First-principles data

* FeCo2AuN (space group P4/mmm): r2SCAN+SOC MAE/V 1.87 MJ/m³, E_MAE 0.22 meV per magnetic atom, anisotropy field 3.8 T, magnetic hardness parameter κ 1.24, upper limit of the energy product 306 kJ/m³
* V-Rh-Zn compound VRh4Zn3 (space group Pmmm): r2SCAN+SOC MAE/V 0.0001 MJ/m³, E_MAE 0.0001 meV per magnetic atom
* alpha-Co (space group P6_3/mmc): r2SCAN+SOC MAE/V 0.85 MJ/m³, E_MAE 0.056 meV per magnetic atom, anisotropy field 1.1 T, magnetic hardness parameter κ 0.54, upper limit of the energy product 723 kJ/m³ [measured: magnetic anisotropy constant 0.4 MJ/m³]
* Ti2CoAl3 (space group P63/mmc): r2SCAN+SOC MAE/V 0.044 MJ/m³, E_MAE 0.0081 meV per magnetic atom, anisotropy field 0.30 T, magnetic hardness parameter κ 0.65, upper limit of the energy product 26 kJ/m³
* full-Heusler Co2TiGa: r2SCAN+SOC MAE/V -0.61 MJ/m³, E_MAE -0.093 meV per magnetic atom
* manganese carbide Mn2C (space group Pbcn): r2SCAN+SOC MAE/V 0.25 MJ/m³, E_MAE 0.024 meV per magnetic atom, anisotropy field 0.31 T, magnetic hardness parameter κ 0.28, upper limit of the energy product 417 kJ/m³
* cesium lithium molybdenum bromide Cs2LiMoBr6 (space group Fm-3m): r2SCAN+SOC MAE/V -0.0025 MJ/m³, E_MAE -0.0048 meV per magnetic atom
* ScHf2Co3 (space group P4/mmm): r2SCAN+SOC MAE/V 1.33 MJ/m³, E_MAE 0.26 meV per magnetic atom, anisotropy field 13 T